## Cu-In compound Cu17In2 (R-3m, #166)
BEEF-vdW results
electronic density of states near the Fermi level (within about 0.4 eV): 0.333 states/eV per atom

## Y5Se5S2 (C2/m, #12), tellurium substitutional on sulfur (TeS), 1/6 substitution
r²SCAN results
electronic density of states near the Fermi level (within about 0.4 eV): 0.192 states/eV per atom

## ScRh4Ga3 (R-3m)
GGA-PBEsol results
electronic density of states near the Fermi level (within about 0.4 eV): 0.334 states/eV per atom

## hafnium telluride Hf5Te4 (I4/m, #87), platinum substitutional on hafnium (PtHf) (12-fold site), dopant: Pt, 6.67%
r²SCAN results
electronic density of states near the Fermi level (within about 0.4 eV): 0.539 states/eV per atom